DFT results

Crystal  System  Method  Remark  Ground-state intrinsic atomic orbital (IAO) charge on the oxygen atom [e]
a-La2O3/a-HfO2 stack  O atom (bonded to 3 La at 2.26 to 2.56 Å; 2.4 Å from the defect's centre; 5.3 Å into the amorphous La2O3 from the interface) at an O vacancy (charge +1; spin moment 1 μB; 3.5 Å into the amorphous La2O3 from the interface) in a stack  hybrid DFT (HSE06)  one small model of the interface  -0.75
a-SiO2/a-InGaZnO4 stack  O atom (bonded to 1 Ga at 1.84 Å, 1 Zn at 2.16 Å and 2 In at 2.22 to 2.44 Å; 2.8 Å from the defect's centre; 3.8 Å into the amorphous InGaZnO4 from the interface) at interstitial O (charge -2; 3.6 Å into the amorphous InGaZnO4 from the interface) in a stack  hybrid DFT (HSE06)  one small model of the interface; includes a wider rearrangement of the stack  -0.91
SiO2 on 4H-SiC(11-20)  O atom (bonded to 1 H at 0.98 Å and 1 Si at 1.64 Å with an angle of 112°; bonded to the added H; 1.5 Å into the amorphous SiO2 from the interface) at an O vacancy with added H (charge -1; 0.8 Å into the amorphous SiO2 from the interface) in a stack  hybrid DFT (HSE06)  one small model of the interface; its carriers may lie in a trap of the stack's own; the passivant doesn't stay bonded at the defect  -0.85
a-Al2O3/a-SiO2 stack  O atom (bonded to 3 Al at 1.76 to 1.81 Å; 3.2 Å from the defect's centre; 0.3 Å into the amorphous Al2O3 from the interface) at interstitial H (charge +1; 1.5 Å into the amorphous SiO2 from the interface) in a stack  hybrid DFT (HSE06)  one small model of the interface; includes a wider rearrangement of the stack  -0.91
a-HfO2/a-InGaZnO4 stack  O atom (bonded to 2 Ga at 1.91 to 2.02 Å and 2 In at 2.17 to 2.48 Å; 4.4 Å from the defect's centre; 4.4 Å into the amorphous InGaZnO4 from the interface) at an O vacancy (charge +2; 0.9 Å into the amorphous InGaZnO4 from the interface) in a stack  hybrid DFT (HSE06)  one small model of the interface; includes a wider rearrangement of the stack  -0.80
SiO2-capped Si0.75Ge0.25(001) pseudomorphically strained to silicon  O atom (bonded to 2 Si at 1.59 to 1.70 Å with an angle of 163°; 2.4 Å from the defect's centre; 0.4 Å into the Si0.75Ge0.25 from the interface) at a Ge vacancy (charge -1; spin moment 1 μB; 2.1 Å into the Si0.75Ge0.25 from the interface) in a stack  hybrid DFT (HSE06)  one small model of the interface; the alloy is an ordered stand-in  -0.94
SiO2 on Si(001), 1.5% biaxial tensile strain  O atom (bonded to 2 Si at 1.64 to 1.66 Å with an angle of 143°; 1.1 Å from the defect's centre; 2.2 Å into the Si from the interface) at a Si vacancy (charge +2; 2.1 Å into the Si from the interface) in a stack  hybrid DFT (HSE06)  one small model of the interface; atoms move off their sites  -0.89
amorphous HfO2 on amorphous In3GaZn2O8  O atom (bonded to 1 O at 1.45 Å and 2 Hf at 2.05 to 2.23 Å; bonded to the added O; 0.9 Å into the amorphous HfO2 from the interface) at interstitial O (charge 0; 1.0 Å into the amorphous HfO2 from the interface) in a stack  hybrid DFT (HSE06)  one small model of the interface  -0.45
a-HfO2/a-Al2O3 stack  O atom (bonded to 3 Al at 1.73 to 1.87 Å; 4.8 Å from the defect's centre; 4.2 Å into the amorphous Al2O3 from the interface) at an O vacancy (charge 0; 3.1 Å into the amorphous Al2O3 from the interface) in a stack  hybrid DFT (HSE06)  one small model of the interface  -0.91
SiO2 on relaxed Si0.25Ge0.75(001)  O atom (bonded to 2 Si at 1.61 to 1.65 Å with an angle of 135°; 3.4 Å from the defect's centre; 1.4 Å into the amorphous SiO2 from the interface) at a Ge dangling bond (backed by two Si and one Ge) (charge -1; 0.7 Å into the Si0.25Ge0.75 from the interface) in a stack  hybrid DFT (HSE06)  one small model of the interface; the alloy is an ordered stand-in  -0.92
a-Al2O3/a-InGaZnO4 stack  O atom (bonded to 1 N at 1.22 Å; bonded to the added N; 3.3 Å into the amorphous InGaZnO4 from the interface) at N on O's site with added H (charge +6; 3.7 Å into the amorphous InGaZnO4 from the interface) in a stack  hybrid DFT (HSE06)  one small model of the interface; includes a wider rearrangement of the stack; an unsure alignment; atoms move off their sites  -0.32
orthorhombic Hf0.5Zr0.5O2(100) on amorphous SiO2  O atom (bonded to 2 Hf at 2.12 to 2.20 Å and 2 Zr at 2.15 to 2.21 Å; 2.4 Å from the defect's centre; 5.2 Å into the orthorhombic Hf0.5Zr0.5O2 from the interface) at an O vacancy (charge -2; 5.9 Å into the orthorhombic Hf0.5Zr0.5O2 from the interface) in a stack  hybrid DFT (HSE06)  one small model of the interface; the alloy is an ordered stand-in  -0.77
a-HfO2/a-InGa3Zn2O8 stack  O atom (bonded to 1 Ga at 1.79 Å and 2 Zn at 1.93 to 1.94 Å; 2.5 Å from the defect's centre; 0.5 Å into the amorphous InGa3Zn2O8 from the interface) at an O vacancy with added 2 F (charge 0; 2.4 Å into the amorphous InGa3Zn2O8 from the interface) in a stack  hybrid DFT (HSE06)  one small model of the interface  -1.11
a-ZrO2/a-Al2O3 stack  O atom (bonded to 3 Zr at 2.07 to 2.15 Å; 2.0 Å from the defect's centre; 3.9 Å into the amorphous ZrO2 from the interface) at an O vacancy (charge +2; 5.7 Å into the amorphous ZrO2 from the interface) in a stack  hybrid DFT (HSE06)  one small model of the interface; includes a wider rearrangement of the stack  -0.79
HfO2 (amorphous) on MoS2 (monolayer)  O atom (bonded to 3 Hf at 2.15 to 2.31 Å; 0.0 Å from the defect's centre; 2.0 Å into the amorphous HfO2 from the interface) at an O dangling bond (backed by three Hf) (charge -1; 2.0 Å into the amorphous HfO2 from the interface) in a stack  HSE06 on HSE06+D3(BJ) geometries  one small model of the interface  -0.88
a-Al2O3/β-Ga2O3(-201)  O atom (bonded to 3 Al at 1.76 to 2.08 Å; 4.8 Å from the defect's centre; 3.5 Å into the amorphous Al2O3 from the other interface) at an O vacancy (charge 0; 5.4 Å into the amorphous Al2O3 from the interface) in a stack  hybrid DFT (HSE06)  one small model of the interface; the glass has partly ordered  -0.89
Al2O3 on Si(001)  O atom (bonded to 3 Al at 1.79 to 1.93 Å; 2.5 Å from the defect's centre; 4.6 Å into the amorphous Al2O3 from the interface) at an O vacancy (charge 0; 4.3 Å into the amorphous Al2O3 from the interface) in a stack  hybrid DFT (HSE06)  one small model of the interface  -0.89
HfO2/SiO2 bilayer on (001) silicon  O atom (bonded to 3 Hf at 2.04 to 2.16 Å; 2.2 Å from the defect's centre; 4.5 Å into the amorphous HfO2 from the SiO2/HfO2 interface nearest the channel's lower face) at an O vacancy (charge 0; 4.5 Å into the amorphous HfO2 from the SiO2/HfO2 interface nearest the channel's upper face) in a stack  hybrid DFT (HSE06)  one small model of the interface  -0.77